{"formula": "Mg2PtAg2Pd", "sg": "Pm", "xc": "MACE-MPA-0 (machine-learned potential)", "excess enthalpy over a mechanical mixture of Cmmm Mg2PtPd3 and Cmmm Mg2PtAg3 [meV atom⁻¹]": -9.319}
{"formula": "Mg4Pt2Ag5Pd", "sg": "Cm", "xc": "HSE06 hybrid DFT", "remark": "doubtful: it includes the strain energy of another functional's geometry", "excess enthalpy over a mechanical mixture of Cmmm Mg2PtPd3 and Cmmm Mg2PtAg3 [meV atom⁻¹]": -6.770}